Within r²SCAN+rVV10, TaCo$_{8}$ intermetallic (space group I4/mmm) is found to have a net magnetic moment μ of 1.31 μ_B/atom.
Within rVV10, an atomically thin sheet of VTeSe$_{4}$ (space group C2/m) (number of layers: 2) is found to have a net magnetic moment μ of 0.17 μ_B/atom.